First-principles data

We ran rev-vdW-DF2//r2SCAN+rVV10 on a full inhibitor layer of pyrrole (bound by pyrrole → C4H4N* + ½ H2) on bare Mo(110) slab (surface cell area 1.54 nm², 4.6 molecules nm⁻²) (remark: r2SCAN+rVV10 missed its lab check on layers' densities and losses; the full layer is unfavourable at 200 °C and 100 Pa) and found that its reaction energy per molecule, averaged over the layer is -1.37 eV and its ΔEr of re-attaching the weakest-held molecule is -0.11 eV.